Simulation summary

We ran r2SCAN on an O atom (bonded to 2 Ga and 1 Zn; 2.53 Å from the defect) at interstitial H (charge -1; as a hydroxyl; nearest metals Zn at 2.2 Å, Ga at 2.4 Å, Ga at 2.6 Å, In at 2.7 Å and Ga at 3.1 Å) in InGaZnO4 (amorphous) (remark: not checked against measurements; a learned potential made the glass; the structure isn't a minimum in HSE06; metals trap two of the electrons, and in HSE06 such forms are almost never as stable as charge +1; includes a lasting rearrangement of the glass; without the cell's charged background, about 0.2 eV higher per unit of positive charge; with the core hole its sign may differ) and found that its O 1s binding energy shift in the initial-state approximation, relative to the O mean in the pristine film is -0.15 eV and its change in the atom's initial-state O 1s binding energy on introducing the defect is 0.27 eV.